Computed values

1. SnGe6Si (space group R3m), biaxially strained by +2% in the (11-20) plane, cell otherwise fixed: WC density of states within about 0.2 eV of the Fermi energy 0.044 states/eV per atom, energy difference ΔE with respect to the unstrained lattice 9.251 meV atom⁻¹, avg. in-plane stress (+ = tension) 2.786 GPa
2. Pb5SiC2 (space group P3m1), under biaxial strain of +1.5% in the (0001) plane: r2SCAN density of states within about 0.2 eV of the Fermi energy 0.461 states/eV per atom, energy difference ΔE with respect to the unstrained lattice 3.669 meV atom⁻¹, avg. in-plane stress (+ = tension) 1.858 GPa